DFT results

formula & system & method & remark & energy of the solute at its most stable segregation site minus that on a substitutional site in bulk RhAl [eV] \\
\hline
tantalum atom replacing rhodium at the Σ3 [1-10](111) symmetric tilt grain boundary in RhAl of CsCl type & areal solute density 1/0.61 nm⁻² & r2SCAN & not checked against measurements & -1.73 \\